Calculated properties

Re1 Te4 W1 (space group P-6m2)
functional: PBE
magnetization M: 0.1 μ_B/atom